First-principles data

[DFT-HSE06] hexagonal Ga3Cu2La (P6/mmm, hexagonal), Sn atom occupying a Ga lattice site (SnGa), sublattice concentration 1/18: substitutional energy = 0.49 eV
[DFT-HSE06] monoclinic Ga4CdSb4Se (Cm, monoclinic), S atom occupying a Sb lattice site (SSb) (site 2 of 4), sublattice concentration 1/12: substitutional energy = 0.43 eV
[r2SCAN+D3(BJ)] orthorhombic W3TaS6Se2 (Pmm2, orthorhombic), Cl atom occupying a Se lattice site (ClSe), sublattice concentration 1/4: substitutional energy = -0.74 eV
[r2SCAN+D3(BJ)] tetragonal Sn7Pd5 (I4mm, tetragonal), In atom occupying a Sn lattice site (InSn) (site 2 of 3), sublattice concentration 1/21 (remark: doubtful: it includes the strain energy of another functional's geometry): substitutional energy = -0.36 eV
[DFT-r2SCAN] YIrO5 (C2/c), F substituting for O (site 1 of 3), 1 in 20: substitutional energy = -1.80 eV
[PBEsol+D3(BJ)] orthorhombic Zn3Cd2S2Se3 (Imm2, orthorhombic), Sb atom occupying a Zn lattice site (SbZn) (next to 2 S and 2 Se), sublattice concentration 1/9 (remark: doubtful: it includes the strain energy of another functional's geometry): substitutional energy = 2.93 eV
[DFT-PBEsol] rhombohedral Cd5PbSe6 (R3, rhombohedral), S atom occupying a Se lattice site (SSe) (site 2 of 4), sublattice concentration 1/24: substitutional energy = -0.01 eV
[SOGGA] tetragonal MoGe2, Hf atom occupying a Mo lattice site (HfMo), sublattice concentration 1/16 (remark: doubtful: it includes the strain energy of another functional's geometry): substitutional energy = -0.10 eV
[DFT-HSE06] CaGe2O5 (P-1), Ag substituting for Ge (site 3 of 3), 1 in 8: substitutional energy = 8.61 eV
[DFT-HSE06] orthorhombic Ti4Sr4O11 (Pmm2, orthorhombic), N atom occupying an O lattice site (NO) (site 1 of 5), sublattice concentration 1/22 (remark: doubtful: it includes the strain energy of another functional's geometry): substitutional energy = 2.98 eV
[DFT-r2SCAN] wurtzite ZnS (P6_3mc, hexagonal), Hf atom occupying a Zn lattice site (HfZn), sublattice concentration 1/18: substitutional energy = 1.70 eV
[AM05] cubic GaIrTiMg (F-43m, cubic), Ta atom occupying a Ti lattice site (TaTi), sublattice concentration 1/16 (remark: doubtful: it includes the strain energy of another functional's geometry): substitutional energy = 1.54 eV